DFT results

## HfNb2VC4 (No. 160), neutral missing C atom (next to 3 Hf and 3 Nb), 32-atom supercell
DFT-PBE results
density of states within about 0.4 eV of the Fermi level: 0.414 states/eV per atom

## Pt3In7 (No. 229)
MS2 results
density of states within about 0.4 eV of the Fermi level: 0.261 states/eV per atom

## rutile vanadium dioxide (No. 136), Cr dopant on a vanadium site, dopant: Cr, 25%
vdW-DF-cx results
density of states within about 0.4 eV of the Fermi level: 0.444 states/eV per atom
spin polarisation near the Fermi level: 77.56 %
net spin moment of the cell: 4.973 μB
largest spin moment on one atom: 2.434 μB

## SrPd3Pt2 (No. 65)
DFT-PBE results
density of states within about 0.4 eV of the Fermi level: 0.800 states/eV per atom
energy of mixing from SrPt5 and SrPd5 in the P6/mmm structure: -32.76 meV/atom

## Si5C3Ge2 (No. 44), Ga dopant on a Si site (site 3 of 3), dopant: Ga, 20%
optB86b-vdW results
remark: doubtful
density of states within about 0.4 eV of the Fermi level: 0.080 states/eV per atom

## WVS4 (Amm2), neutral V-on-W antisite, under -3% of biaxial strain in the (10-10) plane, 24-atom cell
DFT (LDA) results
density of states within about 0.4 eV of the Fermi level: 0.503 states/eV per atom
spin polarisation near the Fermi level: -1.27 %
net spin moment of the cell: 0.323 μB
largest spin moment on one atom: 0.074 μB

## TiMoSi2 (Pmn21)
rSCAN results
density of states within about 0.4 eV of the Fermi level: 0.533 states/eV per atom

## InGaBAs3 (No. 156), neutral In antisite on the Ga site, 24-atom supercell
DFT-PBE results
density of states within about 0.4 eV of the Fermi level: 0.072 states/eV per atom

## bct tin (No. 139)
DFT-PBEsol results
density of states within about 0.4 eV of the Fermi level: 0.559 states/eV per atom

## NbRu3 (No. 123), Cu dopant on a Ru site (site 2 of 2), doped with 4.17% copper and biaxially strained by -1.6% in the (001) plane
DFT (LDA) results
density of states within about 0.4 eV of the Fermi level: 1.013 states/eV per atom

## TiTaAl6 (No. 123), W dopant on a Ta site, 1/4 substitution
WC results
density of states within about 0.4 eV of the Fermi level: 0.292 states/eV per atom

## HfTiSi4 (No. 2), Nb dopant on a Hf site, 1/6 substitution
DFT (r2SCAN) results
density of states within about 0.4 eV of the Fermi level: 0.277 states/eV per atom

## Zr2Nb3CN4 (Cm), neutral Nb-on-Zr antisite (next to 6 N), 30-atom cell
vdW-DF2 results
density of states within about 0.4 eV of the Fermi level: 0.357 states/eV per atom

## Ti3CN2 (No. 71)
DFT-PBEsol results
density of states within about 0.4 eV of the Fermi level: 0.337 states/eV per atom

## orthorhombic PdSe2 (Pbca)
optB88-vdW results
density of states within about 0.4 eV of the Fermi level: 0.578 states/eV per atom

## Ti8C5 (No. 166)
DFT-PBE results
density of states within about 0.4 eV of the Fermi level: 0.488 states/eV per atom

## Ag6AlSb (No. 25)
DFT-PBE results
density of states within about 0.4 eV of the Fermi level: 0.251 states/eV per atom

## GeSi4C4Sn (Cm), neutral Si vacancy (site 3 of 4), 30-atom cell
GFN1-xTB (tight binding) results
density of states within about 0.4 eV of the Fermi level: 0.071 states/eV per atom

## Ti2CN (No. 166), Mo dopant on a Ti site, dopant: Mo, 25%
AM05 results
density of states within about 0.4 eV of the Fermi level: 0.353 states/eV per atom

## KIr4O8 (No. 87)
PW91 results
remark: doubtful
density of states within about 0.4 eV of the Fermi level: 0.529 states/eV per atom

## HfTi2TaSi8 (No. 6), Pb dopant on a Ti site (site 2 of 2), 1/4 substitution
DFT-PBEsol results
density of states within about 0.4 eV of the Fermi level: 0.360 states/eV per atom

## LaTh3Zn2 (No. 42)
DFT-PBEsol results
density of states within about 0.4 eV of the Fermi level: 1.169 states/eV per atom
shear modulus (Hill average): 27.86 GPa
Young's modulus (Hill average): 73.41 GPa
highest zone-centre vibration of the computed cell: 164.0 cm⁻¹
energy of mixing from Th2Zn and La2Zn in the I4/mcm structure: 26.14 meV/atom
Poisson's ratio (Hill average): 0.318

## HfTi4Se10 (No. 164), Sb dopant on a Se site (site 4 of 5), dopant: Sb, 10%
PBE+D3(BJ) results
density of states within about 0.4 eV of the Fermi level: 0.351 states/eV per atom

## Li3Ag3Sn2 (No. 47), Au dopant on a Li site (next to 6 Ag, 2 Li and 4 Sn), 1/12 substitution
DFT-PBEsol results
density of states within about 0.4 eV of the Fermi level: 0.298 states/eV per atom